Si(110):H (1 H on each outermost Si), recoil ejection of H from the surface, PKA: outermost H, H-Si bonds to the surface: 1, recoil energy 3.763 eV at polar angle 25° from the outward normal, random unblocked azimuth, 1.25 nm² cell, 0 K, single MD trajectory by r²SCAN molecular dynamics -> local moment μ_H (within atomic spheres, t = 2.47 fs) 0.00 Bohr magnetons, local moment μ_H (within atomic spheres, t = 5.16 fs) 0.00 Bohr magnetons, local moment μ_H (within atomic spheres, t = 10.52 fs) 0.32 Bohr magnetons, local moment μ_H (within atomic spheres, t = 21.75 fs) 0.37 Bohr magnetons, local moment μ_H (within atomic spheres, t = 46.34 fs) 0.38 Bohr magnetons